Calculations on the Ir_{Hf} defect in HfC (Fm-3m, no. 225) (rich limits from the elemental reference phases or the onset of spontaneous vacancy formation, neglecting secondary compound phases) with RPBE on r2SCAN geometries (remark: not checked against measurements) yield a heat of solution of bulk iridium at the Hf-rich limit of 3.55 eV and a heat of solution of bulk iridium at the C-rich limit of 2.43 eV.
With optB86b-vdW on r2SCAN geometries, we obtain for the Ir_{W} defect in W (Pm-3n, no. 223) (most stable of the symmetry-inequivalent sites) (remark: not checked against measurements) an Ir defect formation energy (reference: elemental bulk Ir) of -0.51 eV.
With PBEsol on r2SCAN geometries, we obtain for interstitial Co in ZrSi2 (Cmcm) (remark: not checked against measurements) a Co defect formation energy (reference: elemental bulk Co) of -1.43 eV.
Calculations on interstitial O in Ti3SiC2 (P63/mmc) (most stable site, O taken from O2 gas) with r2SCAN+rVV10 on rescaled r2SCAN geometries (remark: not checked against measurements; the lowest interstitial has a host atom off its site, which may take a high barrier to reach) yield a heat of solution without zero-point correction of -2.83 eV and a zero-point-corrected dissolution energy (zero-point term from r²SCAN) of -2.80 eV.